Simulation summary

compound & symmetry & system & functional & remark & result \\
\hline
gas-phase reaction W(CH3)6 → W(CH2)(CH3)4 + CH4 & - & - & RPBE//PBE0-D3(BJ) & the same calculation in ωB97M-V missed its lab check on main-group barriers & ΔH‡ at 298 K for one step 124.7 kJ/mol \\
cleavage of iodine from surface-bound SiBr$_3$I, with SiBr$_3$ and I both staying adsorbed, on Mo$_3$Si(110) terminated by silicon & - & - & rev-vdW-DF2 & this method missed its lab check; DFT didn't follow the whole path & activation barrier relative to the adsorbed reactant 0.02 eV; E$_{TS}$ relative to the gas-phase reactant -0.88 eV \\
α-quartz SiO$_2$ & - & phosphorus–vacancy complex ($\mathrm{P_{Si}}$–$\mathrm{V_{O}}$), net spin moment: 1 μB for charge 0, 0 μB for charge -1, metastable defect configuration for charge -1 & DFT (r2SCAN) & such energies were too low in their lab check & vertical photoionisation energy for electron release from charge state -1 2.68 eV; vertical emission energy for radiative hole capture at charge state -1 3.93 eV \\
the gas-phase dissociative ionization e⁻ + SeMe2 → SeMe + CH3⁺ + 2 e⁻ & - & - & B2GP-PLYP-D3(BJ)//ωB97X-D3(BJ) & not checked against measurements & thermochemical threshold E$_{th}$(0 K) 12.32 eV \\
O interstitial in low-density amorphous InGaZnO$_4$ (5.53 g/cm³) & - & site with a peroxide configuration at q = 0, O–Ga = 1.87 Å and O–Zn = 1.95 Å on one O, O–Zn = 1.96 and 2.19 Å on the other, E$_F$ at the CBM, referenced to ½O$_2$ & hybrid DFT (HSE06) & a learned potential made the glass; not checked against measurements, and a related check on crystals missed; one site in one model; includes a lasting rearrangement of the glass & formation energy in charge state 0 1.13 eV \\
clean ruthenium (0001) surface & - & reaction Ru(tmm)(CO)3 → C7H5O3Ru* + H* (by C-H scission; Ru(tmm)(CO)3 = tricarbonyl(trimethylenemethane)ruthenium) at a full inhibitor layer of 1,2,4-triazole (bound by triazole → C2H3N3*; 3.8 per nm²), less one molecule per cell,, 1.57 nm² surface unit cell, gas-phase pressure of 10 Pa & transition-state theory on r2SCAN+rVV10 & not checked against measurements; from a constrained structure, not a true saddle; the inhibitors move aside, over an unknown barrier; the top may be a constrained point on the way into the layer; with estimated vibrations & log10(k_−1/s⁻¹) for the reverse step at 250 °C 2.0; log10 of the reactive sticking probability at 250 °C 0.0 \\
Kr + I system (two neutral atoms in free space) & - & lowest-lying state found, unrestricted orbitals & scalar-relativistic ωB97M-V & unlike r2SCAN's & N↑ − N↓ at 0.5 Å separation 3 \\
t-phase (P42/nmc) ZrO$_2$ with Gd and Si dopants on 6.25% and 3.12% of the cation sites and compensating vacancies on 1.56% of the O sublattice & - & fully relaxed Zr$_{29}$Gd$_2$SiO$_{63}$ supercell, one special quasi-random structure & hybrid DFT (HSE06) & not checked against measurements; 4f levels left out & calculated energy band gap (counting any defect levels) 5.7 eV \\
InGaZnO4 (R3m) with Sn on 4% of the Ga sites (4.9×10²⁰ cm⁻³) & - & crystal with Ga and Zn in separate layers, periodic array of neutral dopants, at the undoped r2SCAN lattice, no spin-orbit coupling & LAK on r2SCAN geometries & the same calculation in HSE06 missed its lab check & absorption-edge blueshift of the pristine host in the rigid-band approximation (RBA) at equivalent electron doping 0.766 eV; m*$_e$,opt of the undoped host in the RBA at matched carrier density 0.359 m_0; unscreened ħω_p (undoped host, rigid bands, same electron concentration) 1.37 eV \\
gas-phase dissociative attachment (e + Ni(CO)$_3$(N$_2$) → N$_2$ + Ni(CO)$_3$⁻) & - & - & ωB97M-V//ωB97X-D3(BJ) & not checked against measurements & thermochemical threshold E$_{th}$(0 K) -0.71 eV \\
Cl + Ru system (two neutral atoms in free space) & - & CM-frame energies, classical scattering off the repulsive wall of the lowest electronic state found & scalar-relativistic MP2 & not checked against measurements & momentum-transport cross section for collisions at 100 eV 3.70 Å²; momentum-transport cross section for collisions at 300 eV 2.35 Å²; momentum-transport cross section for collisions at 1000 eV 1.24 Å²; momentum-transport cross section for collisions at 3000 eV 0.602 Å² \\
rutile GeO$_2$ & P4$_2$/mnm & interstitial boron ($\mathrm{B_{i}}$) diffusion, path: the lowest for long-range travel along one line, charge +3 & DFT-PBEsol & not checked against measurements & migration energy barrier 1.05 eV; migration volume (positive if pressure raises the barrier) 1.7 Å3; strain derivative of the migration barrier for biaxial strain in the (001) plane (tensile positive) -82 meV/%; (∂E$_m$/∂ε)_min over orientations, uniaxial stress along [100], tension positive -58 meV/%; largest (most positive) strain coefficient of the migration energy among orientations, under uniaxial tension along [100] 17 meV/% \\